{"compound": "interstitial H atom in the vicinity of the a-La2O3/a-SiO2 interface", "system": "d = 3.5 Å from interface 2 into a-SiO2, bonding: 1 O (q = +1), 1 Si (q = -1), EF = VBM of a-La2O3, reference: molecular H2", "method": "HSE06", "remark": "one site in one model; its depth differs with its charge; not checked against measurements", "E_f (q = -1) [eV]": 4.02}
{"compound": "O vacancy in the vicinity of the a-SiO2/a-Y2O3 interface", "system": "2-coordinated site (all Si) in a-SiO2, 3.0 Å away from interface 1, EF at the top of the a-Y2O3 valence band, μ set by molecular O2", "method": "HSE06", "remark": "one site in one model; a nearby site is lower; a lower state of another sort isn't counted; includes a wider rearrangement of the stack; not converged with the cell's size; not checked against measurements", "E_f (q = +2) [eV]": 0.92}
{"compound": "SiHCl2 adsorbed on Ni-terminated δ-Ni2Si(100) (axes b < a < c) precovered with 13.4 Si per nm²", "system": "1.05 nm² cell", "method": "r²SCAN+rVV10//rev-vdW-DF2", "remark": "the same calculation in rev-vdW-DF2 missed its lab check on clean surfaces; the surface itself rearranges", "energy of formation from HCl(g), SiH4(g) and H2(g) [eV]": -2.99, "shift in adsorption energy vs. the clean surface (positive if weaker) [eV]": 0.77}
{"compound": "CH3C(CH2)NH on the mixed hafnium/nitrogen-terminated HfN (100) surface", "method": "RPBE//rev-vdW-DF2", "remark": "the same calculation in rev-vdW-DF2 missed its lab check", "energy of formation from CH4(g), NH3(g) and H2(g) [eV]": 2.48}
{"compound": "CHC(O)CCHCHC on the (111) surface of platinum", "method": "RPBE//rev-vdW-DF2", "remark": "the same calculation in rev-vdW-DF2 missed its lab check", "energy of formation from CH4(g), H2O(g) and H2(g) [eV]": 9.44}
{"compound": "O vacancy near the interfaces of HfO2 over SiO2 on Si(001)", "system": "2.3 Å into the amorphous SiO2 from interface 3, the second interface of SiO2 with HfO2, at a site bonded to 2 Si, Fermi level at the VBM of Si, against O2 molecules", "method": "r²SCAN", "remark": "one site in one model; not converged with the cell's size; not checked against measurements", "E_f (q = +1) [eV]": 7.11}
{"compound": "titanium disilicide (TiSi2)", "space_group": "Cmcm", "system": "neutral point defect Va_Si, element-rich limits at μi = μi(pure element) or where a vacancy formation energy reaches zero, other compounds neglected", "method": "RPBE on r²SCAN geometries", "remark": "not checked against measurements", "defect formation energy (Ti-rich) [eV]": 0.00, "defect formation energy (Si-rich) [eV]": 0.69}
{"compound": "titanium on the indium site near the interface of a-HfO2 on a-In3GaZn2O8", "system": "0.9 Å into the amorphous In3GaZn2O8 from interface 2, at a site bonded to 6 O, Fermi level at the VBM of amorphous In3GaZn2O8, against hcp Ti and tetragonal In", "method": "r²SCAN", "remark": "one site in one model; not checked against measurements", "E_f (q = +1) [eV]": -5.41}
{"compound": "O vacancy near the interface of SiO2 on a Si0.75Ge0.25(110) layer strained to the Si lattice", "system": "a-SiO2, distance to interface 1: 0.7 Å, site coordination: 2 Si, EF = E_VBM(Si0.75Ge0.25), reference: O2 molecule", "method": "HISS", "remark": "one site in one model; not checked against measurements", "E_f (q = 0) [eV]": 5.39}
{"compound": "C2H5 adsorbed on the (0001) surface of Ru precovered with 1.9 chd per nm²", "system": "1.59 nm² cell, chd: 1,3-cyclohexadiene", "method": "rev-vdW-DF2", "remark": "this method missed its lab check on clean surfaces", "ΔEf [CH4(g)/H2(g) reference] [eV]": 0.93}
{"compound": "cyclo[CH2CH2CH2CH2CH2CH] adsorbed on Si/Ti-terminated Ti5Si3(0001)", "method": "r²SCAN+rVV10//rev-vdW-DF2", "remark": "the same calculation in rev-vdW-DF2 missed its lab check; run without spin, with rev-vdW-DF2's change with spin added; the program warned about an electronic state", "ΔEf [CH4(g)/H2(g) reference] [eV]": 3.17}
{"compound": "AlH(CH3O) adsorbed on Al-terminated D023-ZrAl3(110)", "method": "r²SCAN+rVV10//rev-vdW-DF2", "remark": "the same calculation in rev-vdW-DF2 missed its lab check", "formation energy (reference phases: Al(s), CH4(g), H2O(g), H2(g)) [eV]": -0.80}